r²SCAN+rVV10 run on SiMe4 adsorbed on α-quartz SiO2(0001) with 9.7 geminal silanols per nm², coverage 0.70 × 10¹⁴ cm⁻², molecular state finished: energy cost of deforming the surface to its adsorbed geometry = 0.01 eV, deformation energy of the adsorbate = 0.01 eV, interaction energy of the deformed adsorbate and surface = -0.37 eV, ΔE_c,nl on adsorption (nonlocal dispersion term) = -0.26 eV
r²SCAN+rVV10 run on H2O adsorbed on bare amorphous Al2O3, coverage 0.90 per nm², intact (remark: one small patch, and a learned potential made the glass; at best metastable, as a reacted form is lower in r2SCAN+rVV10) finished: energy cost of deforming the surface to its adsorbed geometry = 0.41 eV, deformation energy of the adsorbate = 0.03 eV, interaction energy of the deformed adsorbate and surface = -1.78 eV, ΔE_c,nl on adsorption (nonlocal dispersion term) = -0.15 eV, zero-point energy change upon adsorption (ΔZPE) = 0.13 eV, top harmonic vibrational wavenumber of the adsorbate = 3657 1/cm
r²SCAN+rVV10 run on H2 bound to hydroxylated monoclinic HfO2(-111), areal OH densities: terminal 2.3/nm², bridging 2.3/nm², coverage 0.76 × 10¹⁴ cm⁻², molecular state finished: energy cost of deforming the surface to its adsorbed geometry = 0.01 eV, deformation energy of the adsorbate = 0.00 eV, interaction energy of the deformed adsorbate and surface = -0.21 eV, ΔE_c,nl on adsorption (nonlocal dispersion term) = -0.06 eV, zero-point energy change upon adsorption (ΔZPE) = 0.10 eV, top harmonic vibrational wavenumber of the adsorbate = 4243 1/cm
r²SCAN+rVV10 run on atomic H adsorbed on Si(100)-(2×1), with one Br on each dimer atom, surface coverage 0.85 /nm² (remark: a bond of the surface opens) finished: energy cost of deforming the surface to its adsorbed geometry = 2.27 eV, interaction energy of the deformed adsorbate and surface = -3.51 eV, ΔE_c,nl on adsorption (nonlocal dispersion term) = -0.05 eV, zero-point energy change upon adsorption (ΔZPE) = 0.22 eV, top harmonic vibrational wavenumber of the adsorbate = 2176 1/cm